Compound & Symmetry & Theory & Remark & E_form [eV per atom] \\
\hline
YBi2O4Br & P4/mmm, #123 & rMS-RPBEl & - & -1.83 \\
AuInSe2 & R-3m & GGA-PBEsol & - & -0.24 \\
B3N2P & P3m1, #156 & MACE-MPA-0 (machine-learned potential) & - & -0.52 \\
BaMgOS & P63mc & GGA-PBEsol & - & -2.23 \\
In2Al3N5 & R3m, #160 & GGA-PBEsol & - & -0.76 \\
NbCu2Zn3 & P4/mmm, #123 & r2SCAN+rVV10 & - & -0.12 \\
GeSi3C3Sn & Cm & GGA-PBEsol & - & 0.28 \\
VPd2Ag & P4/mmm & vdW-DF-C09 & - & -0.18 \\
NaLi2LaSb2 & P-3m1, #164 & GGA-PBEsol & - & -0.84 \\
VIr3 & P6_3/mmc, #194 & HSE & doubtful: it includes the strain energy of another functional's geometry & -0.61 \\
HfSnSe2Te2 & P3m1, #156 & PET-OMAD-S (machine-learned potential) & doubtful: it includes the strain energy of another functional's geometry & -0.62 \\
Sc3SbSe2Te4 & R3m, #160 & rVV10 & - & -1.03 \\